Computed values

[r²SCAN+rVV10 with HSE06 band edges] TiAl3(112)/SiC(110) (F-43m) Schottky contact (remark: this method failed a lab check: a barrier's change between two metals on one substrate): electron Schottky barrier = 0.57 eV, hole Schottky barrier = 1.65 eV
[r²SCAN+rVV10 with HSE06 band edges] BaAg5(0001)/B(10-11) Schottky contact (remark: this method failed a lab check: a barrier's change between two metals on one substrate): electron Schottky barrier = 1.71 eV, hole Schottky barrier = 0.35 eV
[r²SCAN+rVV10 with HSE06 band edges] P63/mmc PtSn(10-10) on P-6m2 InSe(0001) (remark: this method failed a lab check: a barrier's change between two metals on one substrate): electron Schottky barrier = -0.10 eV, hole Schottky barrier = 1.20 eV
[r²SCAN+rVV10 with HSE06 band edges] hexagonal La(0001)/La4Ti3O12(0001) Schottky contact (remark: this method failed a lab check: a barrier's change between two metals on one substrate): electron Schottky barrier = 0.34 eV, hole Schottky barrier = 4.15 eV
[r²SCAN with HSE06 band edges] La2Ni3/Ge(111) interface (remark: this method failed its lab check): electron Schottky barrier = 0.49 eV, hole Schottky barrier = 0.16 eV
[r²SCAN+rVV10 with HSE06 band edges] film of CuPd(110) on Hf-terminated SrHfO3(101) (orthorhombic perovskite structure): electron Schottky barrier = 3.12 eV
[r²SCAN with HSE06 band edges] Hf2Si on Si(001), with segregated O (remark: this method failed its lab check): electron Schottky barrier = 0.30 eV, hole Schottky barrier = 0.82 eV
[r²SCAN with HSE06 band edges] LuSi/Si(001) interface, with segregated In (remark: this method failed its lab check): electron Schottky barrier = 0.32 eV, hole Schottky barrier = 0.80 eV